DFT results

Within LAK on r2SCAN geometries, CdTe:As (F-43m, N_As = 9.0×10²⁰ cm⁻³, 6.25% of Te sites) (periodic doping, neutral charge state, lattice vectors held at pristine r2SCAN+rVV10 values, SOC off) (remark: the same calculation in HSE06 missed its lab check) is found to have an absorption-edge blueshift of the pristine host in the rigid-band approximation (RBA) at equivalent hole doping of 0.373 eV, an optical effective mass of the undoped host at the same hole concentration in the rigid-band approximation of 0.643 m0 and a bare plasma energy for the same number of holes in the rigid bands of the undoped host of 1.39 eV.
Within TASK on r2SCAN geometries, InSb:Sn (F-43m, N_Sn = 2.3×10²⁰ cm⁻³, 1.56% of In sites) (periodic doping, neutral charge state, lattice vectors held at pristine r2SCAN+rVV10 values, SOC off) (remark: the same calculation in HSE06 missed its lab check; the sampled k-points may miss some valleys) is found to have a blue shift of the absorption edge of the undoped host at the same electron concentration in jellium of 0.956 eV, an electron optical mass in the jellium-doped pure host at equal carrier density of 0.175 m0 and a bare plasma frequency ωp of the dopant-free host with equally many electrons in jellium of 1.33 eV.
Within TASK on r2SCAN geometries, ZnTe (F-43m) with Li on 6.25% of the Zn sites (1.1×10²¹ cm⁻³) (periodic array of neutral dopants, at the undoped r2SCAN+rVV10 lattice, no spin-orbit coupling) (remark: the same calculation in HSE06 missed its lab check) is found to have a shift of the absorption edge to higher energy of 0.531 eV, an optical effective mass of holes m*_opt of 0.574 m0 and an unscreened plasma frequency of 1.63 eV.
Within DFT (r2SCAN), ZnO (P63mc) with Br on 1.39% of the O sites (5.9×10²⁰ cm⁻³) (periodic array of neutral dopants, at the undoped r2SCAN lattice, no spin-orbit coupling) (remark: the same calculation in HSE06 missed its lab check) is found to have a Burstein–Moss shift ΔEBM (undoped host, rigid bands, same electron concentration) of 0.956 eV, a m*e,opt of the undoped host in the RBA at matched carrier density of 0.395 m0 and an unscreened plasma frequency ħω_p (rigid-band model of the undoped host, same electron density) of 1.43 eV.
Within DFT (r2SCAN), GaAlAs2 (P-4m2) doped with beryllium to 3.4×10²⁰ cm⁻³ (3.12% of the gallium sites) (ordered alloy, neutral dopants in a periodic supercell, undoped r2SCAN lattice parameters, without SOC) (remark: the same calculation in HSE06 missed its lab check) is found to have an absorption-edge blueshift of the pristine host in the rigid-band approximation (RBA) at equivalent hole doping of 0.169 eV, an optical effective mass of the undoped host at the same hole concentration in the rigid-band approximation of 0.467 m0 and a bare plasma energy for the same number of holes in the rigid bands of the undoped host of 1.00 eV.
GaSb (F-43m) with Mg on 1.56% of the Ga sites (2.7×10²⁰ cm⁻³) (periodic array of neutral dopants, at the undoped r2SCAN+rVV10 lattice, no spin-orbit coupling) was studied in TASK on r2SCAN geometries (remark: the same calculation in HSE06 missed its lab check), where its absorption-edge blueshift of the pristine host in the rigid-band approximation (RBA) at equivalent hole doping equals 0.322 eV, its optical effective mass of the undoped host at the same hole concentration in the rigid-band approximation equals 0.293 m0 and its bare plasma energy for the same number of holes in the rigid bands of the undoped host equals 1.14 eV.
As-doped InGaZnO4 (R3m, 11.1% of Zn sites substituted, 1.4×10²¹ cm⁻³) (crystal with Ga and Zn on separate layers, periodic array of neutral dopants, at the pristine r2SCAN lattice, dopant site point group 1, spin-orbit coupling not included) was studied in HSE06 on r2SCAN geometries (remark: this method missed its lab check; another form is close in energy, and other methods may prefer it), where its Burstein–Moss shift ΔEBM (undoped host, rigid bands, same electron concentration) equals 1.341 eV, its m*e,opt of the undoped host in the RBA at matched carrier density equals 0.455 m0 and its unscreened plasma frequency ħω_p (rigid-band model of the undoped host, same electron density) equals 2.03 eV.
Within DFT (r2SCAN), In2O3 (Ia-3) with Br on 2.08% of the O sites (9.5×10²⁰ cm⁻³) (periodic array of neutral dopants, at the undoped r2SCAN lattice, no spin-orbit coupling) (remark: the same calculation in HSE06 missed its lab check) is found to have a Burstein–Moss shift ΔEBM (undoped host, rigid bands, same electron concentration) of 1.221 eV, a m*e,opt of the undoped host in the RBA at matched carrier density of 0.389 m0 and an unscreened plasma frequency ħω_p (rigid-band model of the undoped host, same electron density) of 1.84 eV.
Within LAK on r2SCAN geometries, Cl-doped Zn2SnO4 (P4122) with 1.56% of the O sites substituted (7.7×10²⁰ cm⁻³) (periodic array of neutral dopants, site beside 3 Zn and 1 Sn, at the undoped r2SCAN lattice, no spin-orbit coupling) (remark: the same calculation in HSE06 missed its lab check) is found to have a Burstein–Moss shift ΔEBM (undoped host, rigid bands, same electron concentration) of 0.942 eV, a m*e,opt of the undoped host in the RBA at matched carrier density of 0.400 m0 and an unscreened plasma frequency ħω_p (rigid-band model of the undoped host, same electron density) of 1.63 eV.
Within DFT (r2SCAN), GaSb:Cd (F-43m, N_Cd = 2.7×10²⁰ cm⁻³, 1.56% of Ga sites) (periodic doping, neutral charge state, lattice vectors held at pristine r2SCAN+rVV10 values, SOC off) (remark: the same calculation in HSE06 missed its lab check) is found to have an absorption-edge blueshift of the pristine host in the rigid-band approximation (RBA) at equivalent hole doping of 0.307 eV, an optical effective mass of the undoped host at the same hole concentration in the rigid-band approximation of 0.304 m0 and a bare plasma energy for the same number of holes in the rigid bands of the undoped host of 1.12 eV.
Within LAK on r2SCAN geometries, wurtzite CdSe (P6₃mc) in which 2.78% of the Se sites hold Br, a dopant density of 4.9×10²⁰ cm⁻³ (periodic doping, neutral charge state, lattice vectors held at pristine r2SCAN+rVV10 values, SOC off) (remark: the same calculation in HSE06 missed its lab check) is found to have a Burstein–Moss shift ΔEBM (undoped host, rigid bands, same electron concentration) of 1.159 eV, a m*e,opt of the undoped host in the RBA at matched carrier density of 0.337 m0 and an unscreened plasma frequency ħω_p (rigid-band model of the undoped host, same electron density) of 1.41 eV.
Cd-doped GaSb (F-43m, 6.25% of Ga sites substituted, 1.1×10²¹ cm⁻³) (periodic doping, neutral charge state, lattice vectors held at pristine r2SCAN+rVV10 values, SOC off) was studied in LAK on r2SCAN geometries (remark: the same calculation in HSE06 missed its lab check), where its shift of the absorption edge to higher energy equals 0.629 eV, its optical effective mass of holes m*_opt equals 0.362 m0 and its unscreened plasma frequency equals 2.05 eV.
Within HSE06 on r2SCAN geometries, GaAlAs2 (P-4m2) with Si on 12.5% of the Al sites (1.4×10²¹ cm⁻³) (ordered alloy, periodic array of neutral dopants, at the undoped r2SCAN lattice, no spin-orbit coupling) (remark: this method missed its lab check) is found to have a Burstein–Moss shift ΔEBM (undoped host, rigid bands, same electron concentration) of 0.486 eV, a m*e,opt of the undoped host in the RBA at matched carrier density of 0.356 m0 and an unscreened plasma frequency ħω_p (rigid-band model of the undoped host, same electron density) of 2.30 eV.
GaAlAs2 (P-4m2) doped with magnesium to 3.4×10²⁰ cm⁻³ (3.12% of the gallium sites) (ordered alloy, neutral dopants in a periodic supercell, undoped r2SCAN lattice parameters, without SOC) was studied in DFT (r2SCAN) (remark: the same calculation in HSE06 missed its lab check), where its absorption-edge blueshift of the pristine host in the rigid-band approximation (RBA) at equivalent hole doping equals 0.169 eV, its optical effective mass of the undoped host at the same hole concentration in the rigid-band approximation equals 0.467 m0 and its bare plasma energy for the same number of holes in the rigid bands of the undoped host equals 1.00 eV.
Within TASK on r2SCAN geometries, ZnTe:P (F-43m, N_P = 2.8×10²⁰ cm⁻³, 1.56% of Te sites) (periodic doping, neutral charge state, lattice vectors held at pristine r2SCAN+rVV10 values, SOC off) (remark: the same calculation in HSE06 missed its lab check) is found to have an absorption-edge blueshift of the pristine host in the rigid-band approximation (RBA) at equivalent hole doping of 0.199 eV, an optical effective mass of the undoped host at the same hole concentration in the rigid-band approximation of 0.507 m0 and a bare plasma energy for the same number of holes in the rigid bands of the undoped host of 0.869 eV.
Within TASK on r2SCAN geometries, Ge:Cd (Fd-3m, [Cd] = 3.4×10²⁰ cm⁻³, 0.781% of Ge sites) (neutral dopants in a periodic supercell, undoped r2SCAN lattice parameters, without SOC, CBM taken at L) (remark: the same calculation in HSE06 missed its lab check) is found to have an absorption-edge blueshift of the pristine host in the rigid-band approximation (RBA) at equivalent hole doping of 0.671 eV, an optical effective mass of the undoped host at the same hole concentration in the rigid-band approximation of 0.267 m0 and a bare plasma energy for the same number of holes in the rigid bands of the undoped host of 1.88 eV.